Simulation summary

Task: estimate the DFT-r2SCAN result for Zr$_5$O$_2$N (space group C2/c, No. 15).
Answer: absolute value of eQV_zz/h at the nitrogen nucleus 0.318 MHz and position of the highest-frequency peak in the nitrogen NQR spectrum 0.288 MHz

Task: estimate the DFT-r2SCAN result for Ni$_3$CuBe$_2$ (space group P4/mmm, No. 123).
Answer: electric field gradient V$_{zz}$ at Cu 0.36 ×10²¹ V/m², Cu-site field-gradient asymmetry parameter 0.00, absolute value of eQV_zz/h at the copper nucleus 1.92 MHz, position of the highest-frequency peak in the copper NQR spectrum 0.959 MHz and electric field gradient V$_{zz}$ at Be 0.00 ×10²¹ V/m²

Q: What does DFT-r2SCAN give for Hf$_4$Rh$_2$In$_5$ (space group P2/m, No. 10)?
A: The computed band gap is 0.00 eV.

Task: estimate the r²SCAN+rVV10 shifted to the HSE06 gap result for Cs$_2$CaCdCl$_6$ (space group Fm$\bar{3}$m, No. 225).
Answer: long-wavelength limit of the optical refractive index n$_∞$ 1.71, high-frequency dielectric constant ε$_∞$ 2.93, refractive index n (λ = 589 nm) 1.74, V-number 44, direct absorption edge (α = 1 μm⁻¹) 5.90 eV and computed optical absorption onset relative to E$_g$ 0.28 eV

Task: estimate the DFT-r2SCAN result for Y$_2$PdSn (space group Amm2, No. 38).
Answer: formation enthalpy -0.86 eV/atom

Task: estimate the r²SCAN+rVV10 result for BaSn$_2$Te$_4$ (space group I422, No. 97).
Answer: DOS at E$_F$ with SOC 0.29 per eV per atom

Q: What does DFT-r2SCAN give for BaSrPt2Sn4 (space group Amm2)?
A: The mean Bader charge on barium atoms is 1.23 e, the mean Bader charge on strontium atoms is 1.40 e, the mean Bader charge on platinum atoms is -1.40 e and the mean Bader charge on tin atoms is 0.04 e.

Task: estimate the DFT-r2SCAN result for VPd$_{14}$Al (space group P4/mmm, No. 123).
Answer: 3d-projected local density of states at the Fermi level per eV per vanadium atom 2.11, 4d-projected local density of states at the Fermi level per eV per palladium atom 0.95 and 3p-projected local density of states at the Fermi level per eV per aluminum atom 0.27

Task: estimate the DFT-r2SCAN result for VRu$_2$Ir$_6$ (space group C2/m, No. 12).
Answer: R at λ = 450 nm 72 %, R at λ = 550 nm 73 %, R at λ = 633 nm 74 % and R at λ = 650 nm 74 %

Q: What does r²SCAN+rVV10 give for CuSb2Xe2F16 (space group P21/c)?
A: The energy above the hull (EAH) is 3 meV atom⁻¹, the energy of cohesion is 3.03 eV/atom, the D$_{calc}$ is 4.18 g/cm³ and the formation enthalpy with spin-orbit coupling is -1.898 eV/atom.

Q: What does r²SCAN+U+rVV10 give for TlCrSnBr$_6$ (space group P312, No. 149)?
A: The Tl 6s orbital occupancy per atom is 1.9, the centre of gravity of the occupied Tl 6s states with respect to the top of the valence band is -3.99 eV, the Tl 6p orbital occupancy per atom is 0.8, the Cr 3d orbital occupancy per atom is 4.5, the centre of gravity of the occupied Cr 3d states with respect to the top of the valence band is -2.97 eV and the Sn 5s orbital occupancy per atom is 2.0.

Q: What does DFT-r2SCAN give for ScAg$_4$ (space group I4/m, No. 87)?
A: The electric field gradient V$_{zz}$ at Sc is -1.34 ×10²¹ V/m², the Sc-site field-gradient asymmetry parameter is 0.00, the absolute value of eQV_zz/h at the scandium nucleus is 7.12 MHz, the position of the highest-frequency peak in the scandium NQR spectrum is 1.53 MHz, the electric field gradient V$_{zz}$ at Ag is -4.28 ×10²¹ V/m² and the Ag-site field-gradient asymmetry parameter is 0.43.

Q: What does r²SCAN+rVV10 give for C$_{12}$H$_{10}$F$_3$N$_3$O (space group P$\bar{1}$, No. 2)?
A: The elastic stiffness C24 is -1.0 GPa, the elastic stiffness C25 is -1.0 GPa, the elastic stiffness C26 is 0.2 GPa, the elastic stiffness C34 is 2.3 GPa, the elastic stiffness C35 is -0.3 GPa and the elastic stiffness C36 is -0.7 GPa.

Task: estimate the r²SCAN+rVV10 result for SrCaZnAs$_2$ (space group Cmc2$_1$, No. 36).
Answer: energy separation ΔE to the next valence band 0.00 eV

Task: estimate the r²SCAN+rVV10 result for Pd$_2$RuTe$_6$ (space group Pnnm, No. 58).
Answer: Bader volume averaged over Pd sites 18.7 Å3, Bader volume averaged over Ru sites 17.6 Å3 and Bader volume averaged over Te sites 27.3 Å3

Task: estimate the DFT-HSE06 result for RbAlTi$_2$O$_6$ (space group C2/c, No. 15).
Answer: computed band gap 4.86 eV

Task: estimate the r²SCAN+U+rVV10 result for KMnVBr$_6$ (space group C2/c, No. 15).
Answer: minimum V–Br interatomic distance 2.54 Å, minimum Mn–Br interatomic distance 2.67 Å and minimum K–Br interatomic distance 3.21 Å

Task: estimate the r²SCAN+U shifted to the HSE06 gap result for Mn3Ti5O16 (space group Cm).
Answer: direct absorption edge (α = 1 μm⁻¹) 3.57 eV, computed optical absorption onset relative to E$_g$ 0.13 eV, direct absorption edge (α = 10 μm⁻¹) 3.81 eV, α$_{dir}$(589 nm) 0.00 per μm and ideal solar cell efficiency for a 0.5 μm thick absorber with direct absorption only 1.0 %

Task: estimate the DFT-r2SCAN result for La$_5$Sn$_3$Br (space group P6$_3$/mcm, No. 193).
Answer: shear elastic modulus 32.4 GPa, modulus of elasticity 81.0 GPa, lateral contraction ratio ν 0.25, D$_{calc}$ 6.53 g/cm³, B 52.9 GPa and elastic anisotropy index Aᵁ 0.18

Q: What does DFT-r2SCAN give for Ba$_2$ZnIn$_3$Sn$_4$ (space group P$\bar{4}$m2, No. 115)?
A: The absorption cross section per unit volume of a small sphere in water from 400 to 700 nm is 12 μm²/μm³ and the absorption cross section per unit volume of a small sphere in water from 700 to 1350 nm is 4.5 μm²/μm³.

Q: What does DFT-r2SCAN give for Sr$_4$Pt$_2$Zn$_3$ (space group C2/m, No. 12)?
A: The shear elastic modulus is 17.2 GPa, the modulus of elasticity is 44.2 GPa, the lateral contraction ratio ν is 0.28, the D$_{calc}$ is 6.34 g/cm³, the B is 33.2 GPa and the elastic anisotropy index Aᵁ is 0.63.

Q: What does DFT-r2SCAN give for ZrTaMnRu (space group P4mm, No. 99)?
A: The formation enthalpy is -0.33 eV/atom.

Q: What does DFT-r2SCAN give for Mg2Pd5Cu (space group Pbam)?
A: The absorptive part of the interband relative permittivity at 3 eV is 10 and the absorptive part of the interband relative permittivity at 5 eV is 4.8.

Task: estimate the DFT-r2SCAN result for LuAu$_3$ (space group Pmmn, No. 59).
Answer: unscreened Drude plasma energy 5.42 eV, smallest principal Drude plasma energy ħω_p 4.81 eV, lowest plasmon frequency 12.73 eV, plasmonic figure of merit −ε′/ε″ at 633 nm 0.57, percentage of solar radiation absorbed by an opaque slab 35 % and VLT (10 nm film) 33 %

Task: estimate the DFT-r2SCAN result for CaMgSi (space group F$\bar{4}$3m, No. 216).
Answer: energy above the hull (EAH) 91 meV atom⁻¹, energy of cohesion 3.23 eV/atom and D$_{calc}$ 2.01 g/cm³

Task: estimate the DFT-r2SCAN result for CuCo$_4$FeSe$_8$ (space group F$\bar{4}$3m, No. 216).
Answer: electron density-of-states effective mass 13 m0, N$_c$ at 300 K 1.2e+21 per cm³, E(next same-spin CB) − E(lowest CB) 0.00 eV, m$_h$* 4.2 m0, hole density-of-states effective mass 6.5 m0 and effective density of states in the valence band at 300 K 4.2e+20 per cm³

Q: What does DFT-r2SCAN give for Ti$_2$Au$_6$Zn (space group C2/m, No. 12)?
A: The electric field gradient V$_{zz}$ at Ti is -1.59 ×10²¹ V/m², the Ti-site field-gradient asymmetry parameter is 0.79, the absolute value of eQV_zz/h at the titanium nucleus is 9.53 MHz, the position of the highest-frequency peak in the titanium NQR spectrum is 1.90 MHz, the electric field gradient V$_{zz}$ at Zn is 0.91 ×10²¹ V/m² and the Zn-site field-gradient asymmetry parameter is 0.81.

Task: estimate the DFT-r2SCAN result for Fe2Ni6Rh (space group C2/m).
Answer: formation enthalpy -0.08 eV/atom

Q: What does DFT-r2SCAN give for K$_2$(HCO$_3$)F·H$_2$O (space group P2$_1$/m, No. 11)?
A: The elastic stiffness C44 is 7.0 GPa, the elastic stiffness C55 is 13.9 GPa, the elastic stiffness C66 is 1.8 GPa, the elastic stiffness C15 is -5.8 GPa, the elastic stiffness C25 is -0.4 GPa and the elastic stiffness C35 is -1.7 GPa.

Q: What does DFT-r2SCAN give for ScZn$_2$Al (space group Cmcm, No. 63)?
A: The resistivity–mean free path product along the worst axis is 16.3 ×10⁻¹⁶ Ω m².

Task: estimate the DFT-HSE06 result for BiMn$_4$Se$_8$ (space group R$\bar{3}$m, No. 166).
Answer: computed band gap 0.00 eV

Task: estimate the r²SCAN+U result for Np2PuF11 (space group Ibam).
Answer: energy above the hull (EAH) 51 meV atom⁻¹ and D$_{calc}$ 6.19 g/cm³